DFT results

With LDA, we obtain for InAlN$_2$ (space group Pmn2$_1$, orthorhombic) (remark: doubtful: it includes the strain energy of another functional's geometry) a heat of formation of -0.93 eV atom⁻¹.
Calculations on a neutral Ge vacancy (site 1 of 2) in SiGe (space group P6$_3$mc, hexagonal) (periodic cell with 32 atoms) with HSE06 (remark: doubtful: the moment doesn't fit the electron count, so bands are partly filled on this k-mesh) yield a theoretical E$_{gap}$ (HOMO-LUMO) of 0.000 eV, a total spin magnetic moment of the cell of 1 μB and a maximum atom-resolved spin moment of 0.173 μB.